Computed values

| Crystal | Symmetry | System | Functional | Remark | Result |
|---|---|---|---|---|---|
| NH₄⁺-assisted Ti–O cleavage by aqueous HF₂⁻ in the Ti(OH)₃-OTi(OH)₃ model of TiO₂ | - | reactants plus 3 explicit H2O, preformed etchant complex conc. 1 M, incoming group attaches to the metal first | r²SCAN-D4/SMD//B3LYP-D4 | this method missed its lab check; includes the metal's uptake of water; the metal may hold too few waters; forms with a further bridge, which can be much lower, were left out | ΔG of INT3 vs. separated reactants (bond intact, new ligand other than H2O on the metal, 25 °C) -46.0 kJ/mol; G(TS4) − G(separated reactants) for Ti-O cleavage at 25 °C -25.5 kJ/mol; ΔG of the product complex vs. separated reactants (25 °C) -33.0 kJ/mol |
| monoclinic ZrO₂ | - | Sr–Ta defect pair (Sr_Zr–Ta_Zr), charge 0, spin 1/2, about C1 symmetry, nucleus: Zr with 7 O at 2.03 to 2.47 Å, 2.04 Å from the atom with the most spin | r²SCAN on HSE06 geometries | this charge is never the stable one | ⁹¹Zr quadrupole coupling constant CQ 30.0 MHz; local spin population from Voronoi analysis -0.016 electrons |
| amorphous In-Ga oxide (In:Ga = 1:5) | - | O atom (bonded to 2 In and 2 Ga at 1.91 to 2.19 Å), defect-free, quenched sample 6 | r2SCAN | such values missed their lab check; a learned potential made the glass | ¹⁷O QCC (C_Q) 3.93 MHz; ηQ 0.27 |
| cubic GaAs | - | F interstitial (Fᵢ), charge state +1 | r²SCAN + T-matrix | not checked against measurements; the defect's scattering is probably a little low; a charged defect's resonance can depend on the cell's size; rough, as an atom is too loosely held to be harmonic; its structure depends on the supercell's size | frequency of the lowest phonon-scattering resonance, sharp or broad, determined from scattering phase shifts 0.72 THz |
| am-Ga₂O₃ | - | O atom (bonded to 4 Ga at 1.92 to 2.09 Å), sample 5, generated by quenching, no defect introduced | r2SCAN | such values missed their lab check; a learned potential made the glass | ¹⁷O QCC (C_Q) -1.33 MHz; ηQ 0.67 |
| bare tetragonal SrTiO3(001), TiO2-ended | - | ordered monolayer of the alcohol C18H38O (R-OH → RO* + H*, R = octadecyl, H* on a surface anion), surface density 4.95 molecules per nm², 3 in each cell | rev-vdW-DF2 | protons moved, so the layer isn't quite the equation's product | number of gauche defects in the tails 0 per cell; mean molecule–substrate bond count 1 per molecule; average O–Ti bond length (molecule–surface) 1.99 Å |
| Zr | P6₃/mmc | Mn_Zr at an edge ⟨a⟩ dislocation with a prismatic glide plane, Burgers vector b = 1/3⟨11-20⟩, dislocation line ∥ [0001], glide plane (11̄00), defect spacing along the line 10.2 Å | r²SCAN on PBEsol geometries | this method missed its lab check in other metals | defect–dislocation interaction energy, with attraction counted as positive -0.13 eV |
| anatase TiO₂/HfO₂ (100) superlattice | - | alternating 3 and 1 cation layers, stress-free, SG P21/m, directions along the undistorted anatase axes | PBEsol on r²SCAN+rVV10 geometries | this method missed its lab check | optical relative permittivity parallel to a 6.21; clamped-ion permittivity along the b axis 6.00; clamped-ion dielectric constant in the c direction 5.62 |
| gas-phase abstraction Sc(Me-amd)Cp2 + H → Sc(CH3NC(CH3)NCH2)Cp2 + H2 | - | Me-amd: N,N'-dimethylacetamidinate | ωB97X-D3(BJ) | - | q_Hirshfeld(Sc) in product 1 0.42 e; length of the new H-H bond in the second product 0.76 Å; Mayer bond order of the newly formed hydrogen–hydrogen bond in the second product 1.00 |
| bare (0001)-oriented Ru | - | band of the symmetric Ru-C stretch of CH3 bonded to three Ru (one mode per cell) at the reacting site before the step Me* → CH2* + H* (earlier: Me is adsorbed alone), supercell cross-section 1.0 nm² | PBEsol | - | average length of the stretching bonds 2.238 Å |
| polar Pca2_1 Hf₀.₅Zr₀.₅O₂(001) slab between the Ti faces of two TiN(111) electrodes shorted together | - | thickness 8 cation planes, ordered alloy, NaCl-type TiN strained to the film, abrupt single-domain model, cubic fluorite as the polarization reference, top interface with 1/6 additional O per outermost cation, polarization down (away from the top) | r²SCAN+rVV10 | the same calculation in HSE06 missed its lab check; the film became distorted at an interface | n-type Schottky barrier with polarisation pointing towards the interface 0.39 eV |
| gas-phase reaction Hf(CH3)2Cp2 + Si(CH3)(OSiH3)3 → Hf(CH3)3Cp + Si(OSiH3)3(cyclo[CHCHCHCHCH]) | - | second reactant: a molecular model of a methyl; surface modeled: a low-k organosilicate | ωB97X-D3(BJ) | - | length of the newly formed Hf–C bond in the first product 2.23 Å; Mayer's bond order for the new hafnium-carbon bond in the first-listed product 1.01; q_Hirshfeld(Hf) in product 1 0.66 e; new Si–C bond length in the second product 1.87 Å; Mayer bond index for the Si-C bond formed in the second product 0.98; q_Hirshfeld(Si) at the reaction site in the second product 0.56 e |
| reaction Ir(MeCp)(chd)* → Ir(cyclo[CH2CHCHCHCHCH])(MeCp)* + H* on Ir(211) precovered with 7.7 O per nm² | - | 1.82 nm² cell, chd: 1,3-cyclohexadiene | harmonic transition-state theory on r²SCAN+rVV10//rev-vdW-DF2 | the same calculation in rev-vdW-DF2 missed its lab check on clean surfaces' barriers; the barrier may be far too high, as the path may not begin at the reactant's lowest pose; may be too fast, as any rise to the separated fragments isn't counted | log10 γ (reaction probability per gas-phase collision with the surface, no blocking by the layer, 300 °C) 0.0 |
| bare Cu(111) | - | N atom (bonded to 2 C and Si) of intact adsorbed SiH2(NEt2)2, coverage 0.67 per nm² | PBEsol ΔSCF on r²SCAN+rVV10 geometries | its lab check passed, but had no case like this | N 1s BE (vs. EF, one-point calibration to experiment) 398.40 eV |
| a-SiC:H with 42 at.% H (modeled as Si₄₀C₄₄H₆₀) | - | reaction Si-Si + CH3OH → Si-OCH3 + H-Si of one molecule with one Si-Si bond, at one 2.39 Å bond picked for a low transition state, with the attacked Si bonded to 2 C and 2 Si, and the leaving Si to 1 H, 2 C and 1 Si at angles of 98°, 116° and 116° to the bond, at the transition state | r²SCAN+rVV10 | the glass is a bond-switching model | net Bader charge of the silicon atom under attack 1.85 e; leaving Si Bader charge 1.76 e; net Bader charge on the reacting molecule's O -1.29 e; Bader effective charge of the H atom that undergoes transfer 0.41 e |
| wet-chemical oxidation of silicon by an aqueous HCl/H₂O₂ mixture as modeled at the Si-Si bond of the SiHF₂-SiH₃ cluster | - | 3 additional explicit water molecules, 1 M preassociated etchant, stepwise oxidation | ωB97M-V/C-PCM//B3LYP-D4 | this method missed its lab check; in ωB97M-V/SMD it lies below a neighboring minimum, so is no barrier from that side | relative Gibbs energy of TS1 (Si-O bond forming and H transfer, 25 °C, separated reactants taken as zero) 53.3 kJ/mol |
| substitutional defect Sb_Se in an unsupported 1T-SnSe₂ sheet one monolayer thick | - | - | rev-vdW-DF2 | the same atoms are lower as another defect; such values missed their lab check | (2+/+) double donor level above the valence band -0.68 eV; (2+/+) double donor level below the conduction band 1.40 eV; vacuum-referenced (+2/+1) charge transition level -6.86 eV |
| amorphous In-Ga-Zn oxide (In:Ga:Zn = 1:2:1) | - | O atom (bonded to 1 In, 2 Ga and 1 Zn; 3.07 Å from the defect) at interstitial H (charge +1; as a hydroxyl; nearest metals Ga at 2.4 Å, Ga at 2.4 Å, Zn at 2.6 Å, Zn at 2.7 Å and In at 2.8 Å) | LAK on r²SCAN geometries | such values missed their lab check; a learned potential made the glass | ¹⁷O QCC (C_Q) 1.06 MHz |
| interstitial H near the interface of SiO2 on relaxed Si0.25Ge0.75(001) | - | amorphous SiO₂ layer, 1.2 Å away from interface 2, bonded to 1 germanium when the charge is +1 and to 1 silicon when it is -1 | HSE06 | one site in one model | net spin magnetic moment in charge state +1 0.00 Bohr magnetons; minimum bond length at the H atom (H–Ge bond), charge state +1 1.523 Å; IAO-based partial atomic charge on H at total charge +1 -0.01 e |
| TS of the ligand exchange InCl₃(g) + BBr₃(g) → InBrCl₂(g) + BBr₂Cl(g) | - | reaction step 2 of 2 on the singlet potential energy surface | ωB97X-D3(BJ) | - | In–Cl separation for the bond that undergoes scission in the reaction 2.62 Å; Mayer bond order of the In–Cl bond broken in the reaction 0.36; B–Br separation for the bond that undergoes scission in the reaction 2.56 Å; Mayer bond order of the B–Br bond broken in the reaction 0.41; indium–bromine distance for the bond that the reaction forms 2.49 Å; MBO of the In–Br bond that forms in the reaction 0.77 |
| the reaction Cu(hfac)(cod)* → Cu(CF3C(O)CC(CF3)O)(cod)* + H* on Al-terminated θ-CuAl2(001) precovered with 15.9 Al per nm² | - | 1.83 nm² cell, cod: 1,5-cyclooctadiene, hfac: hexafluoroacetylacetonate | RPBE//rev-vdW-DF2 | the surface itself rearranges; the clean surface was searched harder than the layer; it binds differently on the clean surface | coverage-induced shift of the transition-state energy from its clean-surface value, both relative to the gas phase 0.62 eV |
| otherwise hydrogen-covered InN(0001̄) surface | - | reaction CH3* + H* → CH4(g) (recombinative desorption) at two neighbouring top atoms (N-CH3 and N-H), 75% H coverage of the top-layer atoms, lateral cell area 1.30 nm² | RPBE//r²SCAN+rVV10 | r2SCAN+rVV10 missed its lab check on barriers; a higher saddle may lie on the way; a spin crossing wasn't calculated; its electronic state is in doubt; the saddle covers only part of the step | activation energy 3.61 eV; reverse barrier from the adsorbed products 0.45 eV |
| single S adatom on clean TiC(100) | - | - | transition-state theory on RPBE with r²SCAN+rVV10's prefactor | the same calculation in r2SCAN+rVV10 missed its lab check on barriers | k_hop per path along the easiest direction (T = 25 °C) 7.5 s⁻¹; k_hop per path along the easiest direction (T = 100 °C) 1200 s⁻¹; k_hop per path along the easiest direction (T = 250 °C) 390000 s⁻¹; k_hop per path along the easiest direction (T = 400 °C) 9.5e+06 s⁻¹ |
| (101) surface of α-cristobalite SiO₂ with a single-silanol density of 4.9 nm⁻² | - | C atom (in C12H31GaN3; bonded to 2 H, N and C; C-N 1.47 Å, C-C 1.52 Å; one of 4 alike) of reacted Ga(NEt2)3 (turned into C12H31GaN3 (with H from the slab, on O)), surface coverage 0.61 nm⁻² | r²SCAN+rVV10 | other products may be lower | smallest bonded C–H distance 1.09 Å; longest C–H bond length 1.10 Å; height above the topmost non-hydrogen atom of the adsorbate-free surface 2.8 Å |
| perovskite phase of NaTaO₃ | - | (110) film, 0% epitaxial strain, P1̄ structure, pseudocubic cell with a ≤ b | r²SCAN+rVV10 | this method missed its lab check; its force constants are noisier than usual; r2SCAN+rVV10 missed a lab check of how strain shifts anatase's soft mode; the soft mode is very sensitive to the pseudopotentials | soft-mode frequency along the a axis 42 cm-1; polar soft-mode frequency ωSM along b 42 cm-1; soft-mode frequency along the c axis 98 cm-1; ratio of the soft-mode dielectric strength to the ionic permittivity along a 0.67; relative weight of the soft mode in the phonon part of the permittivity (E ∥ b) 0.31; soft-mode fraction of the ionic dielectric constant along c 0.66 |
| HfO₂ | Pca2₁ | Sr–vacancy defect pair (Sr_Hf–V_O), charge +1, spin 1/2, on the O site with 3 Hf at a mean 2.10 Å, about C1 symmetry, nucleus: O with 3 Hf at 2.12 to 2.16 Å and 1 Sr at 2.72 Å, 2.66 Å from the atom with the most spin | HSE06 | this charge is never the stable one; the electron may be partly the host's own; the sign means little, as η is near 1 | ¹⁷O NQCC 1.66 MHz; quadrupolar asymmetry parameter ηQ 0.99 |
| As₂Se₃ | C2/m | As-site Pd (Pd_As), 4i site, CN = 3 (Se), d_avg = 2.47 Å, optimal growth limit for incorporation, with μ_Pd − μ_Pd(elemental) = -0.9 eV and μ_As − μ_As(elemental) = -0.25 eV | r²SCAN+rVV10 with HSE06 band edges | not checked against measurements | E_form at the VBM (q = +1) 0.72 eV; E_form at the VBM (q = -1) 1.50 eV; E_form at the VBM (q = -2) 2.05 eV; E_form at the VBM (q = -3) 2.69 eV; formation energy with the Fermi level at midgap 0.97 eV |
| sphalerite ZnTe | - | O hopping between interstitial positions, path: the lowest for long-range travel, charge -2 | r2SCAN | not checked against measurements | energy barrier to migration with the cell volume changed hydrostatically by -1.5% 1.794 eV; energy barrier to migration with the cell volume changed hydrostatically by +1.5% 1.917 eV; activation energy for migration in the most favorable orientation, (001) biaxial strain of -2% 1.699 eV; activation energy for migration in the most favorable orientation, (001) biaxial strain of +2% 1.882 eV; migration energy at -1% strain under uniaxial stress along [110], most favorable orientation 1.786 eV; migration energy at +1% strain under uniaxial stress along [110], most favorable orientation 1.807 eV |
| hydroxylated α-Al₂O₃(0001) surface (15.3 bridging OH nm⁻²) | - | reaction (O)2AlMe* + H2O → (O)2Al(OH)* + CH4 (co-reactant's ligand exchange; following O-H* + AlMe3 → O-AlMe2* + CH4 and then O-H* + O-AlMe2* → (O)2AlMe* + CH4; the grafted Al is bonded to two O and one OH of the surface), periodic surface cell, 1.37 nm² | RPBE//r²SCAN+rVV10 | not checked against measurements | adsorption energy before reaction (negative if bound) -0.28 eV; energy of the separated products relative to the separated reactants -1.45 eV; E(adsorbed products) − E(separated reactants), before desorption -1.35 eV; desorption energy of the gas-phase product -0.11 eV |
| Nb | Im3̄m | (111) surface, topmost Nb site, optimized 1×1 slab, 16.2 Å thick, cut between layers with spacing d = 0.95 Å | r2SCAN | r2SCAN probably overstates the clean faces' magnetism | out-of-plane displacement Δz from the bulk site (positive outward) -0.37 Å; in-plane displacement from the bulk position 0.00 Å; net Bader charge -0.15 e; nearest-neighbour Nb-Nb distance 2.571 Å; on-site magnetic moment m 0.36 Bohr magnetons |
| amorphous In-Ga-Zn-O (In:Ga:Zn = 1:3:2) | - | Zn atom (bonded to 4 O at 1.97 to 2.04 Å), sample 6, generated by quenching, no defect introduced | HSE06 on r²SCAN geometries | such values missed their lab check; a learned potential made the glass | C_Q(⁶⁷Zn) 28.0 MHz |
| amorphous In-Ga-Zn-O (In:Ga:Zn = 3:2:1) | - | Ga atom (bonded to 4 O; 3.26 Å from the defect) at an O vacancy holding two H (charge 0; as two H on metals; the missing O was bonded to 2 In, 1 Ga and 1 Zn; nearest metals Zn at 1.7 Å, Ga at 2.0 Å, In at 2.8 Å, In at 2.8 Å and In at 3.2 Å) | r2SCAN | such values missed their lab check; a learned potential made the glass; includes a lasting rearrangement of the glass | ⁷¹Ga quadrupolar coupling constant C_Q -19.4 MHz; ηQ 0.54 |